First-principles data

HfNi4Si4Ta (Cmmm) (at 20 GPa) was studied in DFT-PBEsol (remark: without LO-TO splitting), where its highest zone-center phonon equals 623 cm⁻¹.